## ordered Hf0.5Zr0.5SiO4 in I-4m2, sheared by +4.5% between the [110] and [001] axes
PBE results
energy relative to the unstrained cell: 7.254 meV/atom
shear stress: 4.615 GPa

## Ag2CuSn in Pmm2, +1.5% shear strain between [001] and [100]
PET-OMAD-S (machine-learned potential) results
energy relative to the unstrained cell: 0.436 meV/atom
shear stress: 0.568 GPa

## PtNiGeSi in Pm, +2% (010) biaxial strain, out-of-plane dimension fixed
PET-OMat-S (machine-learned potential) results
energy relative to the unstrained cell: 11.16 meV/atom
mean in-plane stress, positive in tension: 5.796 GPa

## TiSiC2 in P63mc, +3% biaxial strain in the (0001) plane
PET-OMAD-S (machine-learned potential) results
energy relative to the unstrained cell: 18.36 meV/atom
mean in-plane stress, positive in tension: 7.530 GPa

## ordered Hf0.5Zr0.5Si0.5Ge0.5O4 in I-4m2, +1.2% equibiaxial strain in (001)
PBE results
energy relative to the unstrained cell: 3.211 meV/atom
mean in-plane stress, positive in tension: 3.818 GPa

## Ta2W2Se7Te in P1, +2.4% uniaxial strain along [001], other dimensions held
r2SCAN+D3(BJ) results
energy relative to the unstrained cell: 4.172 meV/atom
uniaxial stress, positive in tension: 3.124 GPa

## Nb3V2N5 in Amm2, -1% equibiaxial strain in (100)
PET-OMat-S (machine-learned potential) results
energy relative to the unstrained cell: 4.476 meV/atom
mean in-plane stress, positive in tension: -7.291 GPa

## Na9Ga4 in Cmcm, -1.5% biaxial strain in the (001) plane
PBEsol results
energy relative to the unstrained cell: 1.805 meV/atom
mean in-plane stress, positive in tension: -0.720 GPa

## rock salt PbTe in Fm-3m, uniaxial [001] strain of +2%
PBE results
energy relative to the unstrained cell: 4.158 meV/atom
uniaxial stress, positive in tension: 1.810 GPa

## RuCoNi2Si8 in Cmmm, +1.5% equibiaxial strain in (001)
PET-OMat-S (machine-learned potential) results
energy relative to the unstrained cell: 3.520 meV/atom
mean in-plane stress, positive in tension: 2.540 GPa

## ordered Ge0.5Si0.5O2 in C2221, uniaxial [001] strain of +1%
PBEsol results
energy relative to the unstrained cell: 0.168 meV/atom
uniaxial stress, positive in tension: 0.410 GPa

## CdSnO3 in R32, +2% equibiaxial strain in (11-20)
PBE+D3 results
energy relative to the unstrained cell: 5.914 meV/atom
mean in-plane stress, positive in tension: 3.373 GPa